Within HISS, NbV2Ga2 (C2/m) is found to have a density of electronic states g(E) within roughly 0.4 eV on either side of the Fermi level of 0.391 states/eV per atom.
A neutral Se vacancy (site 2 of 2) in Pd3Se4 (R-3m) (28-atom cell) was studied in r2SCAN+rVV10, where its density of electronic states g(E) within roughly 0.4 eV on either side of the Fermi level equals 0.360 states/eV per atom.
Within DFT (PBEsol), a neutral O vacancy (next to 3 Hf and 3 Zr) in Hf3Zr9O4 (R32) (32-atom cell) is found to have a density of electronic states g(E) within roughly 0.4 eV on either side of the Fermi level of 0.647 states/eV per atom.
Within OFR2, vanadium substituting for Ti in Ti3AlC (Pm-3m, No. 221) (1 in every 24 substituted) is found to have a density of electronic states g(E) within roughly 0.4 eV on either side of the Fermi level of 0.721 states/eV per atom.